First-principles data

1. CoMnCaC2 (I-4m2, no. 119): r²SCAN + spin-orbit coupling m_orb(Mn) for M ∥ c 0.004 μB, μ_orb of Mn (spins ∥ a) 0.016 μB, μ_orb of Co (spins ∥ a) 0.011 μB
2. AlRhFeTa (F-43m, no. 216): r²SCAN + spin-orbit coupling m_orb(Fe) for M ∥ c 0.043 μB, m_orb(Rh) for M ∥ c 0.020 μB, μ_orb of Rh (spins ∥ a) 0.006 μB
3. GaCoIr2 (P4/mmm, no. 123): r²SCAN + spin-orbit coupling m_orb(Ir) for M ∥ c 0.045 μB, m_orb(Co) for M ∥ c 0.064 μB, orbital magnetic moment of iridium with spins along [110] 0.042 μB
4. Ni3PdPt3 (R-3): r²SCAN + spin-orbit coupling m_orb(Ni) for M ∥ c 0.023 μB, m_orb(Pd) for M ∥ c 0.008 μB, m_orb(Pt) for M ∥ c 0.095 μB, μ_orb of Ni (spins ∥ a) 0.040 μB, μ_orb of Pd (spins ∥ a) 0.010 μB, μ_orb of Pt (spins ∥ a) 0.093 μB
5. SnMnCu2Te3S (Cm, no. 8): r²SCAN + spin-orbit coupling orbital magnetic moment of manganese with spins along [0.48 −0.14 1] 0.022 μB, orbital magnetic moment of manganese with spins along [0.39 1 0.30] 0.020 μB
6. CrBaIO6 (P312, no. 149): r²SCAN + spin-orbit coupling m_orb(Cr) for M ∥ c -0.026 μB, μ_orb of Cr (spins ∥ a) -0.025 μB
7. PdCo5 (C2/m, no. 12): r²SCAN + spin-orbit coupling orbital magnetic moment of palladium with spins along [1 0 0.21] 0.028 μB, orbital magnetic moment of palladium with spins along [0.22 0 1] 0.025 μB
8. FeLiI4 (P-42c, no. 112): r²SCAN + spin-orbit coupling m_orb(I) for M ∥ c 0.033 μB, μ_orb of I (spins ∥ a) 0.032 μB
9. Fe6Ni5Pt (Cmmm): r²SCAN + spin-orbit coupling m_orb(Pt) for M ∥ c 0.082 μB, Pt orbital moment for magnetization along the b axis 0.081 μB
10. AlRuCoTa (F-43m, no. 216): r²SCAN + spin-orbit coupling μ_orb of Ru (spins ∥ a) 0.003 μB
11. IrNi9Fe2 (P4/mmm, no. 123): r²SCAN + spin-orbit coupling m_orb(Fe) for M ∥ c 0.050 μB, m_orb(Ir) for M ∥ c 0.190 μB, orbital magnetic moment of iron with spins along [110] 0.055 μB, orbital magnetic moment of iridium with spins along [110] 0.229 μB
12. SnIn4MnS8 (R3m, no. 160): r²SCAN + spin-orbit coupling m_orb(Mn) for M ∥ c 0.005 μB, m_orb(Sn) for M ∥ c -0.004 μB, μ_orb of Mn (spins ∥ a) 0.005 μB